Simulation summary

[rev-vdW-DF2] TiOBr in Pmmn, sheet, 1 layer: N(E) within ~0.2 eV of EF = 0.521 states/eV per atom